DFT results

At the DFT-PBEsol level, wurtzite SiGe (P63mc) (+2.4% uniaxial strain along [11-20], other dimensions held) shows a mean NN distance of 2.404 Å, a shortest Si nearest-neighbour distance of 2.404 Å and a first-shell Si bond distance (max.) of 2.421 Å.
At the DFT-PBE level, Ti2SiGe3 (P3m1) shows a ρ_calc of 3.918 g/cm^3, a mean NN distance of 2.492 Å, an a-axis length of 3.986 Å, a lattice constant c of 10.53 Å and an avg. NN distance at the Ti site (4 neighbors) of 2.536 Å.
At the AM05 level, Sc2O3 (R-3) (at 4 GPa) shows an enthalpy relative to the R-3c phase of 61.06 meV atom⁻¹.
According to DFT-PBEsol, Au2Sc (#191) (at 3 GPa) has a DOS within ~0.2 eV of EF of 0.789 states/eV per atom, an avg. Fermi velocity vF of 4.113 10⁵ m/s, a Voigt–Reuss–Hill shear modulus of 19.86 GPa, a Young's modulus (Voigt–Reuss–Hill average) of 56.80 GPa, an elastic modulus C11 of 225.6 GPa and an elastic modulus C12 of 209.1 GPa.
According to DFT-PBEsol, Cd4SeTe3 (#115) (on the lattice of Hg4SeTe3) has a mean NN distance of 2.768 Å and an avg. NN distance at the Cd site (4 neighbors) of 2.784 Å.
According to SCAN, MgSe2Zn (#166) has a calculated band gap of 0.82 eV.
According to DFT-r2SCAN, S3Sb2Y4 (#215) has an atomic volume of 34.0 A^3/atom.
At the DFT-PBE level, Hf3Cu4Ge2 (P-62m) (+3.6% uniaxial strain along [11-20]) shows an atomic volume of 16.0 A^3/atom.
At the DFT-r2SCAN level, N5Nb3TaV (#8) (-3.6% biaxial strain in the (001) plane, other dimensions held) shows a DOS within ~0.2 eV of EF of 0.105 states/eV per atom, an E_strained − E_unstrained of 77.60 meV atom⁻¹ and a direction-averaged in-plane stress σip (positive for tension) of -35.70 GPa.
At the DFT-PBE level, Sc6InN7 (C2/m) (+6.75% shear strain between [010] and [100]) shows a mean NN distance of 2.213 Å, a shortest In nearest-neighbour distance of 2.268 Å and a first-shell In bond distance (max.) of 2.363 Å.
According to DFT-PBE, TiW6 (#69) has an atomic volume of 16.2 A^3/atom.
At the DFT-HSE06 level, C40 molybdenum disilicide shows a calculated band gap of 0.53 eV.
At the DFT-PBE level, GaN2Sc (#156) shows a static εr of 13.3.
According to DFT-PBEsol, As2CCa3Ta (#187) has an E_form of -0.34 eV atom⁻¹.
According to DFT-PBE, Au3Cu3Sn2 (#38) (remark: doubtful: it includes the strain energy of another functional's geometry) has an E_form of 0.04 eV atom⁻¹.
At the PET-OMat-S (machine-learned potential) level, AlAsGaN (#25) shows an E_form of -0.37 eV atom⁻¹.
According to rev-vdW-DF2, MnBr2 (C2/m) has a total magnetic moment per atom of 0.00 μB/atom.
At the AM05 level, CoIrNi2Si8 (#8) shows a DOS within ~0.4 eV of EF of 0.208 states/eV per atom.
According to DFT-PBEsol, lithium iron(III) oxide (#160) (remark: not the ground state) has a DOS within ~0.2 eV of EF of 0.744 states/eV per atom, an avg. Fermi velocity vF of 1.430 10⁵ m/s, a spin polarisation in the vicinity of the Fermi level of 14.28 % and a maximum local spin moment of 3.806 μB. Experimentally, LiFeO2 (tetragonal, I41/amd) has an ordered moment of 4.5 μB (for Fe, 77 K).
At the DFT (LDA) level, MoSe4Sn (#187) (remark: doubtful: it includes the strain energy of another functional's geometry) shows an E_form of -0.30 eV atom⁻¹.
At the revPBE+D3(BJ) level, a free-standing 2D crystal of gallium(II) sulfide (+1.6% uniaxial strain in its plane, at right angles to a shortest lattice vector) shows an electron affinity (EA) of 3.70 eV.
At the HSE06@PBE level, GeO8Si3 (#150) shows a calculated band gap of 6.43 eV.
According to DFT (LDA), Ag2BiAsO6 (R3) has an E_form of -0.99 eV atom⁻¹.
At the DFT-PBEsol level, wurtzite AlN (P63mc) (+2.4% uniaxial strain along [0001]) (remark: doubtful) shows a birefringence Δn (ne − no) of 0.065.